{"formula": "rhombohedral ZnAl2HfO6", "sg": "R3", "xc": "G0W0+BSE", "refractive index at λ = 589 nm from the Bethe–Salpeter equation": 1.966}
{"formula": "tetragonal CsRbLi2Se2", "sg": "P4mm", "case": "with the lattice vectors of CsRbLi2S2", "xc": "G0W0+BSE", "refractive index at λ = 589 nm from the Bethe–Salpeter equation": 2.117}
{"formula": "trigonal BaMgO2", "sg": "P3121", "xc": "HSE06+BSE", "refractive index at λ = 589 nm from the Bethe–Salpeter equation": 1.932}
{"formula": "tetragonal Sr3Sc2O5S", "sg": "P4/mmm", "case": "+0.75% equibiaxial strain in (001)", "xc": "HSE06+BSE", "refractive index at λ = 589 nm from the Bethe–Salpeter equation": 2.269}
{"formula": "cubic potassium metatantalate", "sg": "Pm-3m", "xc": "HSE06+BSE", "refractive index at λ = 589 nm from the Bethe–Salpeter equation": 2.385, "experiment": "refractive index = 2.24 (cubic perovskite, at 633 nm, 298 K)"}
{"formula": "trigonal NaLiMgS2", "sg": "P3m1", "xc": "HSE06+BSE", "refractive index at λ = 589 nm from the Bethe–Salpeter equation": 2.229}
{"formula": "rhombohedral Ba3LaY3O9", "sg": "R3", "xc": "HSE06+BSE", "refractive index at λ = 589 nm from the Bethe–Salpeter equation": 2.073}
{"formula": "B1 aluminium nitride", "case": "+1% equibiaxial strain in (001), other strain components zero", "xc": "HSE06+BSE", "refractive index at λ = 589 nm from the Bethe–Salpeter equation": 2.406, "experiment": "unstrained AlN (phase not stated): refractive index = 2.2 (visible light)"}
{"formula": "trigonal ZnHfN2", "sg": "P3m1", "case": "under an applied pressure of 5 GPa", "xc": "G0W0+BSE", "refractive index at λ = 589 nm from the Bethe–Salpeter equation": 2.891}
{"formula": "B1 magnesium monoxide", "case": "+1.5% [111] uniaxial strain", "xc": "HSE06+BSE", "refractive index at λ = 589 nm from the Bethe–Salpeter equation": 1.852, "experiment": "unstrained MgO (periclase, Fm-3m): refractive index = 1.74 (visible light)"}
{"formula": "θ-aluminum(III) oxide", "xc": "HSE06+BSE", "refractive index at λ = 589 nm from the Bethe–Salpeter equation": 1.792, "experiment": "Al2O3 (corundum, R-3c): refractive index = 1.77 (298 K)"}
{"formula": "tetragonal GaAlN2", "sg": "P4/nmm", "case": "under an applied pressure of 2.5 GPa", "xc": "HSE06+BSE", "refractive index at λ = 589 nm from the Bethe–Salpeter equation": 2.424}